Calculated properties

Compound; Symmetry; Case; Functional; Remark; Result
MgTi2C; P6_3/mmc, No. 194; V_{Ti}[0] defect, supercell size: 32 atoms; HISS; -; density of states within about 0.4 eV of the Fermi energy 0.484 states/eV per atom
YSc4InN6; P-3m1, No. 164; H_{i}[0] defect, 36-site supercell, all Δμ = 0 relative to the elemental phases; MACE-MPA-0 (machine-learned potential); -; defect formation enthalpy ΔH_f 0.51 eV
In2Sb2SeS; Pm, No. 6; -; HSE06+D3; -; V/N 32.5 Å³/atom
(110) Ta5RhPt4 surface; P4/mmm, No. 123; thickness t = 7.9 Å; HSE; -; workfunction 4.60 eV
Y11ScPd2Ni2; P1, No. 1; two solute atoms near each other; MACE-MPA-0 (machine-learned potential); -; pairwise interaction energy ΔE_int (positive = repulsive) -0.132 eV
Mg2RhAu; P4/mmm; Zn substituting for Au, 1 in 8; HSE12s; -; density of states within about 0.4 eV of the Fermi energy 0.249 states/eV per atom
In5GaP4Sb2; P3m1, No. 156; V_{In}[0] defect (site 5 of 5), supercell size: 36 atoms; LDA; doubtful: the moment doesn't fit the electron count, so bands are partly filled on this k-mesh; calculated electronic gap between occupied and empty levels 0.000 eV
TeSe2; C2/m; sheet, 3 layers; r2SCAN+D3(BJ); -; harmonic average of the effective mass of holes over crystal directions 0.297 m_0
La4PdSeSO; P-1, No. 2; -; r²SCAN; doubtful: it includes the strain energy of another functional's geometry; La4PdSeS2–La4PdSeO2 mixing energy (P2/m endmembers as reference) 48.28 meV per atom
(100) Pb2HfRuO6 surface; I4/m, No. 87; thickness t = 8.5 Å; HSE; -; E_vac − E_CBM 4.01 eV
ZnCd7SeTe7; Pmm2, No. 25; -; WC; doubtful: it includes the strain energy of another functional's geometry; E_f -0.38 eV per atom
Rb2MnHgCl6; R-3, No. 148; -; r2SCAN+rVV10; "not the ground state; doubtful"; harmonic average of the effective mass of holes over crystal directions 0.639 m_0